Computed values

We ran r²SCAN on AlLaSi₂ (P3̄m1, No. 164) and found that its magnetization M is 0.0 μB per atom.